DFT results

A neutral V$_\text{Mg}$ center in trigonal ordered Mg$_{0.5}$Cd$_{0.5}$S (P3m1) (vs. pure elements, 36 atoms/cell) was studied in GGA-PBEsol (remark: doubtful: it includes the strain energy of another functional's geometry), where its E$_{form}$ equals 6.03 eV.
Within rSCAN, a neutral P vacancy (next to 4 Al) in InGaAl4P6 (C222) (24-atom cell, from the pure elements) (remark: doubtful: it includes the strain energy of another functional's geometry) is found to have an E$_{form}$ of 4.56 eV.
Within r²SCAN, a neutral Bi vacancy in Bi2Ti4O11 (C2/m) (34-atom cell, from the pure elements) (remark: doubtful: it includes the strain energy of another functional's geometry) is found to have an E$_{form}$ of 6.82 eV.
A neutral O vacancy (6-fold site) in hexagonal La2O3 (P-3m1) (30-atom cell, O-rich) was studied in GGA-PBE (remark: doubtful: it includes the strain energy of another functional's geometry), where its E$_{form}$ equals 6.58 eV.
Within r²SCAN, a neutral O$_\text{i}$ center in tetragonal WGeSi (P4/nmm) (vs. pure elements, 24 atoms/cell) (remark: doubtful: it includes the strain energy of another functional's geometry) is found to have an E$_{form}$ of 4.86 eV.
A neutral Hf-on-Ti antisite in HfZrTiN3 (I4mm) (30-atom cell, from the pure elements) was studied in MACE-MPA-0 (machine-learned potential), where its E$_{form}$ equals -0.33 eV.
Within r²SCAN, a neutral S$_\text{Hg}$ center in trigonal HgCd$_{3}$S$_{3}$Se (P3m1) (vs. pure elements, 32 atoms/cell) (remark: doubtful: two programs disagree under PBEsol) is found to have an E$_{form}$ of 1.73 eV.
Within PW91, a neutral V$_\text{Nb}$ center in niobium gallium carbide MAX phase (P6$_{3}$/mmc) (vs. pure elements, 32 atoms/cell) (remark: doubtful: it includes the strain energy of another functional's geometry) is found to have an E$_{form}$ of 3.51 eV.
A neutral K$_\text{i}$ center in cubic K$_{2}$Sn$_{2}$O$_{3}$ (vs. pure elements, 28 atoms/cell) was studied in WC (remark: doubtful: it includes the strain energy of another functional's geometry), where its E$_{form}$ equals 2.64 eV.
A neutral Zn vacancy in Cd3ZnS2Se2 (P1) (32-atom cell, from the pure elements) was studied in PET-OMat-S (machine-learned potential), where its E$_{form}$ equals 3.34 eV.
Within GGA-PBEsol, a neutral C vacancy (site 1 of 2) in Si2CGe (P3m1) (32-atom cell, from the pure elements) is found to have an E$_{form}$ of 1.07 eV.
Within GGA-PBE, a neutral H$_\text{i}$ center in cubic Al$_{7}$Mo (Pm$\bar{3}$) (vs. pure elements, 32 atoms/cell) (remark: doubtful: it includes the strain energy of another functional's geometry) is found to have an E$_{form}$ of -0.02 eV.
Within GGA-PBEsol, a neutral Sn$_\text{Si}$ center (site 3 of 3) in trigonal ordered Sn$_{0.5}$Si$_{0.5}$C (P3m1) (vs. pure elements, 36 atoms/cell) is found to have an E$_{form}$ of 1.30 eV.
A neutral F$_\text{i}$ center in trigonal In$_{2}$AlN$_{3}$ (P3m1) (vs. pure elements, 36 atoms/cell) was studied in SevenNet-l3i5+D3(BJ) (machine-learned potential), where its E$_{form}$ equals -2.21 eV.
A neutral Mg vacancy (site 4 of 4) in Mg6GaSb (Pmm2) (32-atom cell, from the pure elements) was studied in GGA-PBE (remark: doubtful: it includes the strain energy of another functional's geometry), where its E$_{form}$ equals 0.32 eV.
A neutral Sn$_\text{S}$ center (next to 2 Sn and 1 Zr) in orthorhombic ZrSnS$_{4}$ (Imma) (vs. pure elements, 24 atoms/cell) was studied in GGA-PBEsol, where its E$_{form}$ equals 0.04 eV.